Simulation summary

the gas-phase dissociation CH3CO → CO + CH3, parent molecule: acetyl radical / CCSD(T)//ωB97X-D3(BJ) (remark: not checked against measurements) / 0 K bond dissociation energy 0.36 eV
gas-phase dissociative electron attachment e⁻ + RuMeF3 → RuF3⁻ + CH3 / PBE0-D3(BJ)//ωB97X-D3(BJ) (remark: not checked against measurements; a ground state's spin is unsure) / 0 K thermochemical threshold energy -0.74 eV
monoclinic HfO2 [P21/c], F on O's site next to interstitial H, on the O site with 3 Hf neighbours at a mean 2.08 Å, net spin 1 μB at charge +1 and 0 μB at charge 0, in a metastable form at charge +1 / HISS (remark: one charge is never the lowest (negative U); such values missed their lab check) / Eem^vert (e⁻ capture, initial q = +1) 1.39 eV / vertical excitation energy from the defect level to the CBM, initial charge state 0 5.68 eV
reaction Al(CH3)* → Al* + CH3* on Al/Sc-terminated Al3Sc(111) precovered with 9.5 C per nm², 1.16 nm² surface supercell / optB88-vdW//rev-vdW-DF2 (remark: the same calculation in rev-vdW-DF2 missed its lab check on clean surfaces' barriers; the surface itself rearranges; the layer rearranges into a lower form than its reference; an adsorbed state may be short-lived; the layer has a lower arrangement that the search missed; the barrier may be far too high, as the path may not begin at the reactant's lowest pose; may include a further rebuilding of the surface; the products may have a lower form, or attract; the top lies below the separated reactants or products) / transition-state energy relative to the separately adsorbed products -0.33 eV
*CHCHO + *O → *CHCO + *OH on Mo(111) / r²SCAN+rVV10//rev-vdW-DF2 (remark: not checked against measurements) / reaction energy with each species adsorbed separately 0.03 eV
clean GaN(101̄0) surface, C atom (in C5H7O2; bonded to H and 2 C) of reacted acetylacetone (enol) (split into C5H7O2 (on Ga) and H (on N)), adsorbed at an areal density of 1.01/nm² / HSE06 ΔSCF on r²SCAN+rVV10 geometries (remark: its lab check passed, but had no case like this; other products may be lower) / C 1s core-level binding energy (CLBE, from the surface's pre-adsorption vacuum level, aligned to one measured peak) 289.22 eV
Ta(NH₂)F₃(ads) on nitrogen-terminated ε-TaN(101̄1) / rev-vdW-DF2 / d_max(N-H) within the adsorbate 1.03 Å
W-doped β-Ga₂O₃ (C2/m, 4.17% of Ga sites substituted, 1.6×10²¹ cm⁻³), uncharged dopants in a regular array, each next to 6 oxygen atoms, r2SCAN lattice as before doping, mirror-only site symmetry, SOC ignored / TASK on r²SCAN geometries (remark: not checked against measurements) / calculated mean energy of the second-lowest majority-spin impurity band in the gap (above the valence band edge) 3.91 eV / calculated bottom of the second-lowest majority-spin impurity band in the gap (above the valence band edge) 3.85 eV / calculated top of the second-lowest majority-spin impurity band in the gap (above the valence band edge) 3.95 eV / filling of the second-lowest majority-spin impurity band in the gap 100 % / share on W of the second-lowest majority-spin impurity band in the gap 78 % / site-projected weight on the neighbors of W (second in-gap impurity band from the bottom, majority spin) 14 %
decomposition CHCHCHCHCH* → CHCHCCHCH* + H* over Si-terminated PtSi(011), indexed with b < a < c / r²SCAN+rVV10//rev-vdW-DF2 (remark: not checked against measurements) / reaction energy with each species adsorbed separately -0.16 eV
gas-phase reaction La(iPr-fmd)3 + H2O → La(OH)(iPr-fmd)2 + HiPr-fmd, iPr-fmd: N,N'-diisopropylformamidinato / transition-state theory on ωB97M-V//PBE0-D3(BJ) (remark: not checked against measurements; the saddle lies below the separated products; the reactants first form a complex; the barrier from the reactants' complex may be much higher; at the collision or kT/h limit) / decadic logarithm of the rate per molecule (s⁻¹) at T = 300 °C with 100 Pa of the co-reactant 6.9
near-interface trivalent silicon (two Si back bonds, one O back bond), HfO₂/SiO₂ bilayer on Si(001), 0.6 Å into the Si from interface 1, the upper (001) face of Si against SiO2, total charge 0, reaction: Si-F + H2O → Si-OH + HF / r2SCAN (remark: one path at one site in one model; not checked against measurements) / activation barrier in the forward direction 1.22 eV / activation energy for the reverse reaction, Ea,r 2.76 eV / reaction energy (negative = exothermic) -1.54 eV
Al in place of In close to the boundary between an amorphous Al₂O₃ film and the underlying bixbyite-structure In₂O₃(001), distance to interface 1: 3.7 Å, bixbyite In₂O₃ side / r2SCAN (remark: one site in one model; shallow levels aren't counted) / charge state q of lowest formation energy for EF from VBM to CBM of bixbyite In₂O₃ 0.00 e
GaAs [F-43m], Al on Ga's site at the antiphase boundary on (110), after sliding sideways from the ideal structure, charge 0 / r²SCAN (VASP) / net atomic charge of Al from Bader analysis, site nearest the fault plane 1.9 e / minimum Al–As separation for the site nearest the fault plane 2.449 Å / off-center displacement of Al at the site closest to the fault plane 0.07 Å / Bader charge on Al in the bulk-like region far from the fault 2.0 e / shortest nearest-neighbour distance d(Al–As) at a site remote from the fault 2.449 Å / Al off-site displacement (far from the fault plane) 0.00 Å
amorphous indium gallium zinc oxide with an atomic ratio of In:Ga:Zn = 2:1:2, Zn atom (bonded to 4 O; 3.16 Å from the defect) at an O vacancy (charge +2; the missing O was bonded to 2 In and 2 Zn; nearest metals In at 2.4 Å, Zn at 2.7 Å, In at 2.8 Å, Zn at 3.2 Å and In at 3.6 Å) / HSE06 on r²SCAN geometries (remark: such values missed their lab check; a learned potential made the glass; includes a lasting rearrangement of the glass) / C_Q (e²qQ/h) of ⁶⁷Zn 24.2 MHz
O₂_i molecule in a-In-Ga-Zn-O at an In:Ga:Zn atomic ratio of 1:3:2, averaged over void-adjacent sites / HISS (remark: a learned potential made the glass; not checked against measurements, and a related check on crystals missed) / correlation energy U 0.20 eV
YAl₃N₄ [Cm, monoclinic], sodium dopant on an yttrium site (Na_Y), ordered alloy / DD-RSH-CAM (remark: this charge state isn't settled) / closest sodium–nitrogen distance, charge state -2 2.16 Å / off-center displacement of Na (charge state -2) 0.05 Å
gas-phase ion-pair dissociation e⁻ + FeBr(CO)₃ → Fe(CO)₃⁺ + Br⁻ + e⁻ / r²SCAN-D4//ωB97X-D3(BJ) (remark: not checked against measurements; a ground state's spin is unsure) / 0 K thermochemical threshold energy 7.50 eV
β-Si₃N₄, iron in an interstitial position (Feᵢ), N↑ − N↓ equivalent to 4 μB at q = +2 and 3 μB at q = +1 / HISS (remark: such values missed their lab check) / Eem^vert (e⁻ capture, initial q = +2) 4.11 eV / vertical excitation energy from the defect level to the CBM, initial charge state +1 5.38 eV / vertical emission energy for recombination of a valence band hole with the defect in charge state +1 1.24 eV / vertical valence-band-to-defect transition energy, initial charge +2 2.52 eV
Al-terminated Al₃Ta(110) slab with As substituted at one Al site 4.0 Å below the surface / r²SCAN+rVV10 on rescaled rev-vdW-DF2 geometries (remark: the same calculation in rev-vdW-DF2 missed its lab check on pure metals) / ΔE_sub (As from AsH₃(g) − 3/2 H₂(g), Al to Al(s)) 0.36 eV
Ru₂Si [Pnma, orthorhombic], unsupported Ø 0.43 nm nanowire with [100] axial orientation, made, 6 atoms per unit cell, composition Ru₄Si₂ / r2SCAN / proportion of bulk bonds up to 2.94 Å long missing from the unrelaxed as-cut structure 56 % / fraction of undercoordinated atoms in the ideal bulk-cut structure 100 %
diamond cubic Si [Fd-3m], Mn on Si's site, charge 0, spin 3/2, about C3v symmetry, nucleus: Si with 4 Si at 2.34 to 2.36 Å, 5.92 Å from the atom with the most spin, mean of 3 alike / HSE06 (remark: may be spin-contaminated) / ∫(ρ↑ − ρ↓) dV over the atom's Voronoi cell 0.006 electrons / s-projected spin magnetization within the atom's PAW sphere 0.001 electrons / site-projected net spin of p character (PAW sphere) 0.002 electrons
TiSi2 [Cmcm], off-center Cl on Ti's site / RPBE (remark: not checked against measurements) / relative formation energy of Cl (most stable site = 0) under extreme Ti-rich conditions, at which a native defect forms at no energy cost 3.38 eV / relative formation energy of Cl (most stable site = 0) under extreme Si-rich conditions, at which a native defect forms at no energy cost 0.10 eV / relative formation energy of Cl (most stable site = 0) at chemical potentials midway between the two limits 1.74 eV
AlCl₃I(ads) → AlCl₂I(ads) + Cl(ads) on Al-terminated γ-TiAl(110) / rev-vdW-DF2 (remark: this method missed its lab check; only an estimate, as no saddle converged) / activation energy from the adsorbed reactant 0.63 eV
F at the Σ3 (112)[1-10] symmetric tilt grain boundary in fcc Rh, substituting for Rh, 2.83 solute atoms per nm² / r2SCAN / minimum F-Rh distance 2.11 Å / fluorine solute charge by Bader partitioning -0.66 e / increase in normal expansion over the pure, solute-free grain boundary -0.01 Å
dissociative attachment process e + MnO(OH) → O + Mn(OH)⁻ in the gas phase / B2GP-PLYP-D3(BJ)//ωB97X-D3(BJ) (remark: not checked against measurements) / 0 K thermochemical threshold energy 2.94 eV
pristine Cu(111), reaction Si2Cl6 → Si2Cl5* + Cl* at a full inhibitor layer of butanethiol (bound by BuSH → C4H9S* + ½ H2; 6.1 per nm²), less one molecule per cell,, 1.48 nm² surface unit cell, gas-phase pressure of 10 Pa / transition-state theory on optB88-vdW//r²SCAN+rVV10 (remark: not checked against measurements; the inhibitors move aside, over an unknown barrier; with estimated vibrations) / log10 of the forward rate constant from the adsorbed state (s⁻¹) at 400 °C -2.1
reaction Ru(C2H5)Cp(CO)2(g) → Ru(s) + 3/2 C2H4(g) + 2 C2H2(g) + 2 CO(g) / ωB97M(2) with measured sublimation enthalpies (remark: the same calculation in ωB97M-V missed its lab check) / reaction enthalpy ΔH at T = 298 K 6.06 eV
gas-phase bond fission of C₂F₅I yielding CF₃CFI + F, parent molecule: pentafluoroiodoethane / r²SCAN-D4//ωB97X-D3(BJ) (remark: not checked against measurements) / 0 K bond dissociation energy 4.73 eV
cubic SrTiO₃, boron dopant on a strontium site (B_Sr), best-case growth conditions for incorporation, μ_B = -0.66 eV and μ_Sr = -3.26 eV with the elemental standard states as zero / r²SCAN with HSE06 band edges + a hydrogenic model with r²SCAN's band mass (remark: not checked against measurements) / energy of formation for net charge 0 with the electron chemical potential at the VBM 1.61 eV
gas-phase ion-pair dissociation e⁻ + SnH₃Br → SnH₃⁺ + Br⁻ + e⁻ / B2GP-PLYP-D3(BJ)//ωB97X-D3(BJ) (remark: not checked against measurements) / 0 K thermochemical threshold energy 7.73 eV
Mo-substitutional Os in freestanding ML 2H-MoTe₂ / r²SCAN+rVV10 + spin-orbit coupling (remark: such values missed their lab check) / acceptor ionization energy (0/-) 1.01 eV / (0/-) level's depth below the conduction band minimum 0.02 eV / (0/-1) charge transition level relative to the vacuum level -3.93 eV
Lu-substituted Ga₀.₇₅Sc₀.₂₅N in the layered hexagonal phase, kept flat, with Lu at 16.7% cation-site occupancy, unstressed, disorder represented by a single Ga₂₈Sc₁₂Lu₈N₄₈ quasirandom cell / r²SCAN+rVV10 / average volume per cation 24.56 Å3 / lattice parameter ratio c/a 1.309